{"compound": "Mo2W", "space_group": "P-3m1", "method": "RPBE", "theoretical band gap [eV]": 0.00}
{"compound": "Mg2O3Zn", "space_group": "P3m1", "system": "P3m1-type order, 17% pairs of dissimilar atoms", "method": "HSE06@PBE", "theoretical band gap [eV]": 3.69}
{"compound": "NbO6ScSr2", "space_group": "Amm2", "method": "TPSS", "theoretical band gap [eV]": 1.52}
{"compound": "BLiSe2", "space_group": "Cm", "system": "at 20 GPa", "method": "PBE0", "theoretical band gap [eV]": 0.00}
{"compound": "STaTe", "system": "isolated sheet, under an in-plane biaxial strain of +2%", "method": "PBE", "theoretical band gap [eV]": 0.00}
{"compound": "FV2", "space_group": "Fmmm", "method": "PBE", "theoretical band gap [eV]": 0.00}
{"compound": "Ba2HfO6Zr", "space_group": "P4/mmm", "system": "using the Sr2HfZrO6 cell parameters", "method": "HSE06@PBE", "theoretical band gap [eV]": 5.26}
{"compound": "CdHgSe2", "space_group": "R3m", "system": "-1% biaxial strain in the (0001) plane", "method": "HSEsol", "theoretical band gap [eV]": 0.42}